| Crystal | Symmetry | System | Theory | ¹⁷O A_iso [MHz] | Anisotropic part b of the ¹⁷O hyperfine interaction (A∥ = a_iso + 2b) [MHz] | Electric quadrupole interaction constant eQV_zz/h of O-17 [MHz] | ∫(ρ↑ − ρ↓) dV over the atom's Voronoi cell [electrons] |
|---|---|---|---|---|---|---|---|
| monoclinic HfO2 | P21/c | In on Hf's site next to N on O's site, charge +3, spin 1/2, on the O site with 3 Hf at a mean 2.08 Å, about C1 symmetry, nucleus: O with 1 N at 1.34 Å, 2 Hf at 2.23 to 2.50 Å and 1 In at 2.25 Å, 1.34 Å from the atom with the most spin | PBEsol on HSE06 geometries | -9.66 | -31.5 | -10.5 | 0.180 |